First-principles data

compound & symmetry & functional & D_calc [g/cc] & energy above the convex hull of competing phases [meV per atom] & cohesive energy [eV atom⁻¹] & electronic DOS g(E_F) [per eV per atom] \\
\hline
PtAu3Si & Cm & DFT (r2SCAN) & 15.23 & 192 & 4.21 & 0.366 \\